Calculated properties

Task: estimate the DFT-PBEsol result for a sheet of Sn3ZnO4 (tin zinc oxide) (isotropic in-plane strain of +3%) (remark: doubtful).
Answer: ionisation energy 5.2 eV

Q: What does DFT-PBE give for a sheet of Sc2BiSbSe4Te2 (remark: doubtful)?
A: The ionisation energy is 4.5 eV.

Q: What does DFT-PBEsol give for a sheet of Bi2Te2Se (-0.8% biaxial strain in its plane) (remark: doubtful: the k-points may have missed a band edge, or a crossing of bands)?
A: The ionisation energy is 5.3 eV.

Task: estimate the DFT-PBEsol result for a sheet of Sn2S3Se (remark: doubtful).
Answer: ionisation energy 6.2 eV

Q: What does DFT-PBE give for a sheet of GaSbSeTe2 (remark: doubtful)?
A: The ionisation energy is 5.1 eV.

Task: estimate the DFT-PBEsol result for a sheet of BiSbI6.
Answer: ionisation energy 6.2 eV

Q: What does PBEsol+D3(BJ) give for a sheet of Ga2TeSe (remark: doubtful)?
A: The ionisation energy is 5.0 eV.

Task: estimate the PBE+D3(BJ) result for a sheet of GaP.
Answer: ionisation energy 5.3 eV

Task: estimate the DFT-PBEsol result for a sheet of GeYSbTe4 (remark: doubtful).
Answer: ionisation energy 3.8 eV

Task: estimate the PW91 result for a sheet of GeBi2Te4 (uniaxially strained in-plane by -1.6%, normal to a shortest lattice vector).
Answer: ionisation energy 5.0 eV

Q: What does DFT (LDA) give for a sheet of BiSb3Se6?
A: The ionisation energy is 5.6 eV.

Task: estimate the DFT-PBEsol result for a sheet of ordered Sn0.5Ge0.5Se (uniaxially strained in-plane by +0.8%, normal to a shortest lattice vector) (remark: doubtful: the k-points may have missed a band edge, or a crossing of bands).
Answer: ionisation energy 4.2 eV